Calculated properties

| Crystal | Space group | Case | Theory | Remark | CBM effective mass [m0] |
|---|---|---|---|---|---|
| Sb2SeSTe | Pm | - | PBE+D3(BJ) | - | 0.21 |
| WSeTe | P63mc | sheet, 2 layers | rev-vdW-DF2 | doubtful | 0.54 |
| WMoTe4 | Cm | - | rVV10 | doubtful | 0.57 |
| InGaS2 | P3m1 | - | PBE+D3(BJ) | - | 0.16 |
| epsilon-indium monoselenide | - | 2D form, 1L nanosheet | PBE+D3(BJ) | - | 0.18 |
| Pb$_{3}$S$_{2}$Se | Imm2, no. 44 | - | WC | - | 0.15 |
| TiC$_{2}$O$_{6}$ | C222, no. 21 | - | GGA-PBEsol | - | 1.97 |
| SnGeSeTe | R3m | - | AM05 | doubtful: the gap is so narrow that the bands may be inverted | 0.13 |
| Hf$_{2}$SiGeO$_{8}$ | Fmm2, no. 42 | - | GGA-PBEsol | - | 0.73 |
| Mg5Zn2O7 | C2/m | - | r²SCAN | - | 0.34 |
| ZnCd$_{2}$Ga$_{2}$GeO$_{8}$ | Cm, no. 8 | - | PBE+D3(BJ) | - | 0.15 |
| Mo$_{3}$S$_{4}$Se$_{2}$ | Cm, no. 8 | - | PBE+D3(BJ) | doubtful | 0.62 |